| compound | symmetry | theory | result |
|---|---|---|---|
| GaRh6Nb5 | Immm, no. 71 | r²SCAN | E_f -0.54 eV per atom |
| HI2 | C2/m, no. 12 | r2SCAN+rVV10 | avg. Bader vol. (H) 8.5 Å^3; avg. Bader vol. (I) 47.1 Å^3 |
| IrCs4O4 | I4/m, no. 87 | r2SCAN+rVV10 | E_hull 9 meV atom⁻¹; cohesive energy of the solid 3.85 eV per atom; mass per unit volume 6.10 g/cm^3; energy of formation including the spin-orbit interaction -1.396 eV per atom |
| NiPd2Zn4 | I4/mmm | r²SCAN | size of the Pd NMR quadrupolar coupling CQ 28.2 MHz; highest-frequency Pd NQR line 8.47 MHz; EFG Vzz (Zn) 5.60 ×10²¹ V/m²; EFG asymmetry parameter η at the Zn site 0.31; size of the Zn NMR quadrupolar coupling CQ 16.5 MHz; highest-frequency Zn NQR line 4.87 MHz |